HSE06 gives Er3NZn [Pnma] (remark: 4f levels left out) a theoretical band gap of 0.00 eV. r2SCAN predicts that Al4Co3Mn [R-3m] has a theoretical band gap of 0.00 eV. DD-RSH-CAM with spin-orbit coupling predicts that Al2In4P8SiZn [P2] has a theoretical band gap of 2.03 eV. HSE06 gives NaO4SnY [Pnma] a theoretical band gap of 4.60 eV. HSE06 predicts that LT-GePtTi has a theoretical band gap of 1.63 eV. HSE06 predicts that K2O9Si4 [P-1] has a theoretical band gap of 5.79 eV. G0W0 with spin-orbit coupling predicts that AgBaCdF3S3Sr2 [P-4m2] has a theoretical band gap of 2.86 eV. HSE06 predicts that Mg2Rb4S5 [P1] has a theoretical band gap of 3.58 eV. PBEsol gives Al5Cs2Ru12Sn2Zr9 [P-4m2] a theoretical band gap of 0.00 eV. r2SCAN gives B4In3K2LaN4Sb [P3m1] a theoretical band gap of 0.00 eV.